Computed values

[GGA-PBEsol] Cu2CoBr4 (space group I-42m, no. 121), (101) face, 9.9 Å thick layer: magnetic moment = 0.43 μB/atom
[r²SCAN] CdHg2S3 (space group Imm2), (100) surface, 10.4 Å film: specific surface energy = 0.32 J/m^2
[PBEsol+SOC] CoNi4 (space group I4/m): mean density of states in a window of roughly ±0.2 eV centred on EF = 1.350 states/eV per atom, maximum site-projected spin moment = 1.724 μB, highest atom-resolved orbital moment mL in absolute value = 0.073 μB
[r2SCAN+rVV10] Bi2Se3 (space group P2_1/m, no. 11), (100) face, 21.7 Å thick layer: EA = 4.51 eV
[GGA-PBEsol] hexagonal Nb5Si3, Cd atom occupying a Nb lattice site (CdNb) (8-fold site), sublattice concentration 1/20: ΔE_sub = 2.62 eV
[r²SCAN] Hf4RuRh3 (space group I4/mmm, no. 139), Ta atom occupying a Hf lattice site (TaHf), sublattice concentration 1/16: ΔE_sub = 1.27 eV
[GGA-PBEsol] PdNi2Al3 (space group P4/mmm, no. 123), (110) face, 6.2 Å thick layer: mean density of states in a window of roughly ±0.2 eV centred on EF = 0.470 states/eV per atom
[r2SCANh] MgGeNb2O8 (space group Cm), Mo substituting for Nb (site 2 of 2), 1 in 8 (remark: doubtful): calculated widest gap in the density of states around EF = 2.260 eV
[HSE] HfAuAl (space group P-6m2, no. 187), neutral Al-on-Au antisite (AlAu), 36-atom simulation cell, with respect to the elemental phases (remark: doubtful: it includes the strain energy of another functional's geometry): formation energy = 0.19 eV
[PET-OMAD-S (machine-learned potential)] Sc2InAlC (space group P4/mmm, no. 123), Cd atom occupying an In lattice site (CdIn), sublattice concentration 1/6: ΔE_sub = 0.51 eV
[HSE12s] Al2S2Te (space group C2/m, no. 12): calculated E_gap = 1.25 eV
[r2SCAN+SOC] SrRh2P2 (space group I4/mmm, no. 139), S atom occupying a P lattice site (SP), sublattice concentration 1/10: mean density of states in a window of roughly ±0.4 eV centred on EF = 0.442 states/eV per atom
[GW (G0W0 from PBEsol)] Rb2TeBr4I2 (space group I4/m), (101) surface, 6.4 Å film: calculated E_gap = 4.45 eV
[HSE] Ta3V2C5 (space group C2/m, no. 12): mean density of states in a window of roughly ±0.4 eV centred on EF = 0.233 states/eV per atom
[HSE] BaRhAg2In4 (space group R-3m, no. 166), (11-20) face, 6.9 Å thick layer: mean density of states in a window of roughly ±0.2 eV centred on EF = 0.407 states/eV per atom
[HSE] TaVB3 (space group Cmcm, no. 63), neutral B-on-vanadium antisite (B_V), 50 atoms/cell: mean density of states in a window of roughly ±0.4 eV centred on EF = 0.238 states/eV per atom
[PET-OMAD-S (machine-learned potential)] SrIr2Ge2 (space group I4/mmm, no. 139), Pt atom occupying an Ir lattice site (PtIr), sublattice concentration 1/10: ΔE_sub = -0.23 eV
[GGA-PBEsol] MgHfO3 (space group R-3, no. 148), (10-11) face, 8.7 Å thick layer: ionization energy = 6.31 eV
[r²SCAN] Cd4Zn4SeO7 (space group Cm), middle pair: energy change ΔE on forming the pair from isolated defects = -0.910 eV
[r²SCAN] CaPdCd (space group Pnma, no. 62): mean density of states in a window of roughly ±0.4 eV centred on EF = 0.402 states/eV per atom
[EV93] Mg3BN3 (space group P4/mmm), Sb substituting for Mg (5-fold site), 1 in 24 (remark: doubtful): total magnetization of the cell = 0.002 μB, maximum site-projected spin moment = 0.001 μB
[SCAN+rVV10] tetragonal CaWO4: calculated widest gap in the density of states around EF = 4.468 eV, calculated energy of the lowest unoccupied state relative to the highest occupied state = 4.468 eV
[DFT-LDA] layered perovskite Sr2RuO4 (space group I4/mmm, no. 139): mean density of states in a window of roughly ±0.4 eV centred on EF = 0.475 states/eV per atom
[r2SCAN+SOC] Ta2MoAlN2 (space group P2_1/m, no. 11), W atom occupying a Ta lattice site (WTa) (site 1 of 2), sublattice concentration 1/8: mean density of states in a window of roughly ±0.4 eV centred on EF = 0.378 states/eV per atom